Task: estimate the DFT (r2SCAN) result for dysprosium aluminate (space group Pnma, no. 62) (T = 600 K).
Answer: lattice thermal conductivity κ_L in the a direction 4.8 W/m-K, κ_lat (b axis) 5.8 W/m-K and phonon thermal conductivity parallel to c 5.6 W/m-K

Task: estimate the DFT (r2SCAN) result for CaRh3B2 (space group P6/mmm) (at 600 K) (remark: metallic, and in good metals electrons carry most of the heat; by r2SCAN, their part is 78 W/(m K) at 300 K; the lattice part leaves out scattering by electrons, so may be too high).
Answer: κ_L 7.6 W/m-K, isotopically pure κ_ph 7.7 W/m-K, lattice thermal conductivity at a crystallite size of 100 nm 6.3 W/m-K, lattice contribution to the thermal diffusivity 2.5 mm²/s, heat capacity at constant volume (C_v) 3.04 MJ/(m³ K) and anharmonic phonon linewidth as a percentage of phonon frequency (weighted by heat capacity) 3.7

Q: What does DFT (r2SCAN) give for hexagonal praseodymium sesquioxide (T = 300 K)?
A: The κ_L is 5.2 W/m-K, the isotopically pure κ_ph is 5.2 W/m-K, the lattice thermal conductivity at a crystallite size of 100 nm is 3.8 W/m-K, the lattice contribution to the thermal diffusivity is 2.4 mm²/s, the heat capacity at constant volume (C_v) is 2.18 MJ/(m³ K) and the anharmonic phonon linewidth as a percentage of phonon frequency (weighted by heat capacity) is 3.1.

Task: estimate the DFT (r2SCAN) result for YBiV2O8 (space group I-4m2, no. 119) (T = 300 K).
Answer: κ_L 3.3 W/m-K, isotopically pure κ_ph 3.3 W/m-K, lattice thermal conductivity at a crystallite size of 100 nm 2.6 W/m-K, lattice contribution to the thermal diffusivity 1.5 mm²/s, heat capacity at constant volume (C_v) 2.28 MJ/(m³ K) and anharmonic phonon linewidth as a percentage of phonon frequency (weighted by heat capacity) 3.3